Calculated properties

formula & symmetry & system & theory & remark & result \\
\hline
monoclinic Ti5SeS3 & Cm, monoclinic & - & TM & doubtful: it includes the strain energy of another functional's geometry & ΔEf -1.32 eV atom⁻¹ \\
C14 Mg2Lu & P63/mmc & - & r²SCAN & - & mean density of states in a window of roughly ±0.4 eV centred on EF 0.823 states/eV per atom \\
Rb2MgFeH6 & P-3m1 & - & AM05 & - & me* 1.53 mₑ \\
orthorhombic Zn2SiO5 & Imm2, orthorhombic & - & HSE06 & - & calculated width of the largest electronic gap close to EF 4.413 eV; calculated HOMO-LUMO gap 4.413 eV \\
monoclinic Al5InAs6 & C2, monoclinic & Ga on the In site, 1 in 4 & r2SCAN+SOC & doubtful: it includes the strain energy of another functional's geometry & ΔE_sub -0.13 eV \\
SnTe3 & P4/nmm & (100) surface, 6.6 Å film & r2SCAN+SOC & doubtful: it includes the strain energy of another functional's geometry & surface energy σ 0.25 J m-2 \\
monoclinic RhTiCoSe4 & Cm, monoclinic & (0 1 0) surface plane, 5.2 Å film & MACE-MPA-0 (machine-learned potential) & - & surface energy σ 0.52 J m-2 \\
tetragonal SnAg4Se5 & I4/m, tetragonal & neutral Ag on the Sn site, 40-atom cell, from the pure elements & PBEsol & - & defect formation enthalpy ΔHf 1.15 eV \\
ScAs & - & (001) film, about 14 Å thick, with Y for the outermost Sc & N12-SX & doubtful & work function Φ 3.73 eV \\
triclinic Ag2Mg13 & P-1, triclinic & Pb on the Ag site, 1 in 6 & mBEEF & doubtful & mean density of states in a window of roughly ±0.4 eV centred on EF 0.344 states/eV per atom \\
hexagonal GaBaGe & P-6m2, hexagonal & - & MACE-MPA-0 (machine-learned potential) & - & cell volume per atom 28.1 Å3/atom \\
tetragonal AgPd2Zr & P4/mmm, tetragonal & (1 1 0) surface plane, 7.3 Å film & HSE06 & - & mean density of states in a window of roughly ±0.2 eV centred on EF 0.350 states/eV per atom \\
tetragonal Zn3NbTi2 & P4/mmm, tetragonal & (1 1 0) surface plane, 6.0 Å film & HISS+SOC & - & calculated VBM–CBM gap 0.00 eV \\
monoclinic ordered Cd0.75Zn0.25Se & Pm, monoclinic & In on the Cd site (site 1 of 3), 1 in 12 & HSE06 & - & calculated width of the largest electronic gap close to EF 1.462 eV; calculated HOMO-LUMO gap 0.000 eV \\
ZrAu2Al2 & P4/nmm & (100) surface, 6.1 Å film & r2SCAN+SOC & - & work function Φ 4.44 eV \\
kesterite SnZnCu2Se4 & - & Sc on the Sn site, 1 in 5 & r2SCAN+D3(BJ)-ATM & - & ΔE_sub -2.76 eV \\